DFT results

- cesium scandium selenide CsScSe2 (space group R3m, #160): GGA-PBEsol Voigt–Reuss–Hill shear modulus 24.38 GPa, E_Hill 61.33 GPa, stiffness matrix element C11 70.61 GPa, stiffness matrix element C12 25.88 GPa, stiffness matrix element C13 23.69 GPa
- GaAlSb2 (space group P-4m2): mBEEF calculated energy gap 0.73 eV
- alpha-vanadium pentoxide, +1% biaxial strain in the (001) plane: r²SCAN total energy per atom referenced to zero strain 2.184 meV/atom, mean biaxial stress (tension positive) 2.746 GPa
- potassium sodium barium bromide KNaBa2Br6 (space group R3, #146), +1.5% biaxial strain in the (0001) plane: GGA-PBEsol atomic volume 38.6 Å³/atom
- manganese indium gallium telluride MnInGaTe4 (space group I-4, #82): GGA-PBEsol (remark: not the ground state) total magnetic moment per atom 0.71 μ_B/atom
- lanthanum lithium copper silicide La2LiCuSi2 (space group P-6m2, #187): LDA atomic volume 20.9 Å³/atom
- yttrium scandium vanadium oxide YScV2O8 (space group I-4, #82), +0.75% biaxial strain in the (001) plane: GGA-PBEsol static dielectric constant ε0 23.0
- GaAlSrB2O7 (space group R3, #146): HSE (remark: doubtful: it includes the strain energy of another functional's geometry) formation energy referenced to the R32 phases of SrGa2B2O7 and SrAl2B2O7 -1.405 meV/atom
- Ga6InAs5Sb2 (space group Imm2, #44): GGA-PBEsol heat of formation -0.21 eV/atom
- HRhS2 (space group Pmn21), +2% biaxial strain in the (010) plane: BEEF-vdW atomic volume 17.7 Å³/atom
- Pb6S2TeSe3 (space group Amm2, #38): optB86b-vdW calculated energy gap 0.20 eV
- intermetallic Y2ZnIn (space group P4/mmm, #123), -2.4% uniaxial strain along [001]: HSE calculated energy gap 0.00 eV
- barium zirconium titanium nitride Ba2ZrTiN4 (space group P4mm, #99), -1.2% biaxial strain in the (001) plane: HSE lowest zone-center optical phonon frequency (negative if imaginary) 79.60 cm⁻¹
- CdSn4S5 (space group R-3m): MACE-MPA-0 (machine-learned potential) lowest zone-center optical phonon frequency (negative if imaginary) 33.33 cm⁻¹
- LiH4WNS4 (space group I-4, #82): MACE-MPA-0+D3(BJ) (machine-learned potential) lowest zone-center optical phonon frequency (negative if imaginary) -55.80 cm⁻¹
- hafnium vanadium nitride HfV2N (space group P4/nmm, #129), on the lattice of HfTa2N: r²SCAN (remark: doubtful) lowest zone-center optical phonon frequency (negative if imaginary) 88.16 cm⁻¹
- hafnium tantalum nitride Hf3TaN4 (space group P4/mmm, #123): HSE calculated energy gap 0.00 eV
- CdFe2SiP (space group I4mm): r2SCAN-L atomic volume 13.7 Å³/atom
- Ba2SrIn2P4 (space group C2/m): PET-MAD-S 1.6 (machine-learned potential) bulk modulus B 43 GPa
- ZrCo2As2 (space group I4/mmm): LDA DOS near EF (about ±0.2 eV) 0.601 states/eV per atom, near-EF spin polarization -21.87 %, largest atomic spin magnetic moment 0.557 μ_B
- Zn2CdS2Se (space group R3m, #160): PET-OMAD-S (machine-learned potential) (remark: without LO-TO splitting) highest optical phonon frequency at Γ 318 cm⁻¹
- intermetallic AgCu3Ga2 (space group P3m1, #156), on the lattice of AgCu3Al2: r²SCAN ab-plane electron-phonon resistivity at room temperature 7.404 μΩ-cm, c-axis electron-phonon resistivity at room temperature 8.616 μΩ-cm, electron-phonon mass enhancement parameter λ 0.457, average distance an electron travels between collisions at room temperature 11.36 nm
- SnBe2GeAs4 (space group I-4, #82), +2% biaxial strain in the (001) plane, other dimensions held: GGA-PBEsol lowest zone-center optical phonon frequency (negative if imaginary) 86.04 cm⁻¹
- ZnCdTi4O10 (space group Amm2): HSEsol calculated energy gap 4.72 eV
- Zr2CO (space group R-3m, #166): HSE stiffness matrix element C13 126.9 GPa, stiffness matrix element C33 343.1 GPa, stiffness matrix element C44 129.1 GPa, Poisson's ratio (Hill) 0.255, polycrystalline longitudinal sound velocity 7.375 km s⁻¹, transverse elastic wave velocity in the polycrystal 4.231 km s⁻¹
- titanium germanide TiGe (space group Pnma, #62): HSE lowest zone-center optical phonon frequency (negative if imaginary) 101.5 cm⁻¹
- RuAuO3 (space group Pmmm): GGA-PBEsol lowest zone-center optical phonon frequency (negative if imaginary) 127.5 cm⁻¹
- Zn2Ba2As2O (space group I4/mmm, #139): GGA-PBEsol bulk modulus B 40 GPa
- hafnium tantalum nitride Hf3TaN (space group Pm-3m, #221): SCAN calculated energy gap 0.00 eV
- Ca2WO5 (space group C2/m), on the lattice of Sr2WO5: HSE max. Γ phonon freq. (computed cell) 925.3 cm⁻¹
- BeCN2 (space group I-4m2, #119), -2% uniaxial strain along [001]: PET-OMat-S (machine-learned potential) total energy per atom referenced to zero strain 4.730 meV/atom, uniaxial stress σ (positive in tension) -7.519 GPa
- CaRbSbCl6 (space group P312, #149): r2SCAN0 calculated energy gap 5.36 eV